DFT results

Within r²SCAN+rVV10, a Mo(110)/Ga₂O₃(0001) (corundum structure) stack is found to have an interlayer distance at the interface of 1.93 Å.
Within r²SCAN+rVV10 with HSE06 band edges, Cmcm VB(111) on Fm-3m CaF2(111) (remark: this method failed a lab check: a barrier's change between two metals on one substrate) is found to have an Ec − EF at the interface of 3.13 eV and an EF − Ev at the interface of 6.37 eV.
I23 Bi12SiO20(110) on F-43m NdPdBi(110) was studied in r²SCAN+rVV10 with HSE06 band edges (remark: 4f levels left out), where its barrier height for holes going from Bi₁₂SiO₂₀ to NdPdBi equals -2.84 eV and its barrier height for electrons going from NdPdBi to Bi₁₂SiO₂₀ equals 0.316 eV.
orthorhombic ZnGeN₂(010) on cubic ZnSe(110) was studied in r²SCAN+rVV10, where its work of interfacial separation equals 0.856 J/m², its shortest interfacial contact distance equals 2.00 Å and its interfacial dipole equals 0.0294 eV.
cubic ScAs(100) on orthorhombic TiP₂S₆(100) was studied in r²SCAN+rVV10, where its shortest interfacial contact distance equals 2.65 Å and its interfacial dipole equals -0.853 eV.
Within r²SCAN+rVV10, fcc Pt(100) on tetragonal VNi₃(001), fit 2 is found to have a work of interfacial separation of 5.93 J/m², a shortest interfacial contact distance of 2.46 Å and a contact potential difference Φ(Pt) − Φ(VNi₃) of 0.986 eV.
orthorhombic Co₂Si(001) deposited on orthorhombic ScAlN₂(100) [wurtzite (11-20)] was studied in r²SCAN+rVV10 with HSE06 band edges (remark: this method failed a lab check: a barrier's change between two metals on one substrate), where its Ec − EF at the interface equals 1.74 eV and its EF − Ev at the interface equals 2.47 eV.
Within r²SCAN+rVV10, tetragonal MnIr(112) on cubic CdTe(110) is found to have a shortest interfacial contact distance of 2.66 Å and an interfacial dipole of 0.0963 eV.
Within r²SCAN+rVV10 with HSE06 band edges, 1L-ZrS₃ on a PtTe electrode (remark: this method failed a lab check: a barrier's change between two contacts, against spectra) is found to have an Ec − EF at the interface of 0.264 eV and an EF − Ev at the interface of 1.76 eV.
the cubic CsBr(110)/tetragonal Si₃Ge(112) [diamond structure (110)] interface was studied in r²SCAN+rVV10 with HSE06 band edges, where its barrier height for holes going from CsBr to Si₃Ge equals -2.63 eV and its barrier height for electrons going from Si₃Ge to CsBr equals 2.11 eV.
Within r²SCAN+rVV10 with HSE06 band edges, the c-BN(110)/orthorhombic Bi₂S₃(100) interface, fit 2 is found to have a barrier height for holes going from BN to Bi₂S₃ of -1.08 eV and a barrier height for electrons going from Bi₂S₃ to BN of 3.08 eV.
the spinel Mg₂GeO₄(110)/cubic GeTe(110) interface was studied in r²SCAN+rVV10 with HSE06 band edges, where its barrier height for holes going from Mg₂GeO₄ to GeTe equals -3.72 eV and its barrier height for electrons going from GeTe to Mg₂GeO₄ equals 1.25 eV.
Within r²SCAN+rVV10, orthorhombic CaTiO₃(001) on orthorhombic LaGaO₃(001) is found to have a work of interfacial separation of 3.00 J/m², a shortest interfacial contact distance of 1.96 Å and an interfacial dipole of -0.336 eV.
hexagonal Li₃As(0001) on zinc-blende AlSb(111)B was studied in r²SCAN+rVV10, where its work of interfacial separation equals 1.19 J/m², its shortest interfacial contact distance equals 2.49 Å and its interfacial dipole equals -1.83 eV.
Within r²SCAN+rVV10, hexagonal Tb(101̄0) on triclinic HfZrO₄(001) [baddeleyite (001)], fit 2 is found to have a shortest interfacial contact distance of 2.24 Å and an interfacial dipole of -0.286 eV.
cubic LaPd₃(110) deposited on orthorhombic LaYO₃(100) was studied in r²SCAN+rVV10 with HSE06 band edges (remark: this method failed a lab check: a barrier's change between two metals on one substrate), where its Ec − EF at the interface equals 2.81 eV and its EF − Ev at the interface equals 3.55 eV.
Within r²SCAN+rVV10 with HSE06 band edges, Fm-3m ZrN(100) on P42/mnm MgF2(100) (remark: this method failed a lab check: a barrier's change between two metals on one substrate) is found to have an Ec − EF at the interface of 1.49 eV and an EF − Ev at the interface of 8.14 eV.
Within r²SCAN+rVV10, trigonal ZrS₂(0001) on trigonal CaZn₂As₂(0001) is found to have a work of interfacial separation of 0.432 J/m², a shortest interfacial contact distance of 2.70 Å and an interfacial dipole of 0.943 eV.
Within r²SCAN+rVV10, fcc Ni(100) on tetragonal YSi₂(001) is found to have a work of interfacial separation of 4.16 J/m², a shortest interfacial contact distance of 2.14 Å and a contact potential difference Φ(Ni) − Φ(YSi₂) of 0.493 eV.
MgPSe3 on ZrSeS was studied in r²SCAN+rVV10 with HSE06 band edges, where its barrier height for electrons going from ZrSeS to MgPSe₃ equals 1.29 eV.
hexagonal Pm(0001) on β-Ta₂N(0001) was studied in r²SCAN+rVV10, where its work of interfacial separation equals 3.29 J/m², its shortest interfacial contact distance equals 2.24 Å and its contact potential difference Φ(Pm) − Φ(Ta₂N) equals -1.39 eV.
Within r²SCAN+rVV10, InSe(0001) (P6₃/mmc) on tetragonal AgGaSe₂(110) is found to have a work of interfacial separation of 0.191 J/m², a shortest interfacial contact distance of 3.36 Å and an interfacial dipole of -0.00512 eV.
Within r²SCAN+rVV10, cubic FeRh(100) on cubic CaO(100) is found to have a shortest interfacial contact distance of 2.26 Å and an interfacial dipole of 1.94 eV.
hexagonal Ti₂GaC(0001) on hexagonal Zr₅Si₃(0001) was studied in r²SCAN+rVV10, where its work of interfacial separation equals 3.86 J/m², its shortest interfacial contact distance equals 2.65 Å and its contact potential difference Φ(Ti₂GaC) − Φ(Zr₅Si₃) equals 0.762 eV.
monoclinic Ba₂ZnO₃(001) on hexagonal CuScO₂(112̄2), fit 2 was studied in r²SCAN+rVV10, where its work of interfacial separation equals 2.18 J/m², its shortest interfacial contact distance equals 1.85 Å and its interfacial dipole equals -1.76 eV.
TaN(112̄0) (P6̄m2) on CsCl-type TbZn(111) was studied in r²SCAN+rVV10, where its work of interfacial separation equals 3.63 J/m², its shortest interfacial contact distance equals 2.30 Å and its contact potential difference Φ(TaN) − Φ(TbZn) equals 2.03 eV.
In0.125Ga0.875N/In0.3125Al0.6875N on GaN(10−10) was studied in HSE06 + spin-orbit coupling, where its barrier height for electrons going from In₀.₁₂₅Ga₀.₈₇₅N to In₀.₃₁₂₅Al₀.₆₈₇₅N equals 0.145 eV, its computed band gap of In₀.₁₂₅Ga₀.₈₇₅N equals 2.77 eV and its computed band gap of In₀.₃₁₂₅Al₀.₆₈₇₅N equals 3.02 eV.
Within r²SCAN+rVV10, SiC(110) (F4̄3m) on rhombohedral RbLaO₂(101̄4) is found to have a work of interfacial separation of 1.00 J/m², a shortest interfacial contact distance of 1.63 Å and an interfacial dipole of 2.31 eV.
Within r²SCAN+rVV10, Cm InGa3N4(010) [wurtzite (11-20)] on I4/mmm Sr4As2O(001) is found to have a work of interfacial separation of 1.15 J/m², a shortest interfacial contact distance of 2.46 Å and an interfacial dipole of 1.09 eV.
Within r²SCAN+rVV10 with HSE06 band edges, tetragonal YSi₂(001) deposited on monoclinic Pb₂O₃(101̄) (remark: this method failed a lab check: a barrier's change between two metals on one substrate) is found to have an Ec − EF at the interface of 0.941 eV and an EF − Ev at the interface of 1.05 eV.
the SrTiO₃–SrGeO₃ heterointerface on a (001) SrTiO₃ substrate was studied in a dielectric-dependent hybrid + spin-orbit coupling (remark: this method failed a lab check: barrier for electrons), where its barrier height for electrons going from SrTiO₃ to SrGeO₃ equals -1.38 eV.
Within r²SCAN+rVV10 with HSE06 band edges, Pmc21 AlInN2(010) [wurtzite (10-10)] on P4/nmm BiOF(001) is found to have a barrier height for holes going from AlInN₂ to BiOF of 2.30 eV and a barrier height for electrons going from BiOF to AlInN₂ of 0.614 eV.